Calculated properties

bromoform (CHBr3) [P63], at 1.5 GPa
functional: SevenNet-l3i5+D3(BJ) (machine-learned potential)
lowest q = 0 optical phonon frequency ν_opt (minus sign if imaginary): 28.66 1/cm

Ag7Cu [Fm-3m]
functional: EAM (force field)
shear modulus (VRH average): 34.97 GPa
Hill Young's modulus EH: 95.04 GPa
stiffness matrix element C11: 137.3 GPa
stiffness matrix element C12: 99.61 GPa
stiffness matrix element C44: 52.81 GPa
Voigt-Reuss-Hill Poisson ratio ν_VRH: 0.359

IrCo4Al5 [P4/mmm]
functional: DFT (LDA)
average DOS within approximately ±0.2 eV of the Fermi level: 0.435 states/eV per atom

Cs2MgSnP2 [P-4m2]
functional: PET-OMat-S (machine-learned potential)
lowest q = 0 optical phonon frequency ν_opt (minus sign if imaginary): 29.82 1/cm

C9H9NO2 [P-1], +2.4% biaxial strain in the (001) plane
functional: HSE06+D3
calculated bandgap: 4.1 eV

Ba5AuZn4 [P4/mmm], +0.75% uniaxial strain along [100]
functional: DFT-HSE06
volume per atom: 35 Å³ per atom

In6BAs7 [R3m]
functional: DFT-HSE06
calculated bandgap: 0.0 eV

KNaCdSnS4 [C2]
functional: MGGAC
average electron effective mass: 0.41 m_0

O (oxygen) [Cmcm], started as P-1
functional: rVV10
volumetric mass density: 2.263 g/cm³
average distance from each atom to its closest neighbor: 1.226 Å
unit cell dimension c: 3.088 Å
shortest O–X distance (X any atom): 1.226 Å
measured: O (solid): density 1.568 g/cm³ (0 K)

Hf5Ni4Ge [P4/mmm]
functional: DFT (LDA)
average DOS within approximately ±0.2 eV of the Fermi level: 0.801 states/eV per atom

TlInB2O6 [R-3], -3% biaxial strain in the (11-20) plane, other dimensions held
functional: DFT-PBEsol
calculated direct band gap: 2.711 eV

YC2 [C2/c]
functional: PET-OMat-S (machine-learned potential)
shear modulus (VRH average): 40.92 GPa
Hill Young's modulus EH: 107.3 GPa
Voigt-Reuss-Hill Poisson ratio ν_VRH: 0.311
longitudinal acoustic velocity (polycrystalline average): 5.811 km/s
transverse acoustic velocity vT in polycrystalline form: 3.042 km/s
elastic Debye temperature θD: 419.0 K